DFT results

Q: What does r2SCAN meta-GGA give for the La-Y-Cd compound La8YCd [P4/m]?
A: The magnetic moment is 0.00 μB/atom.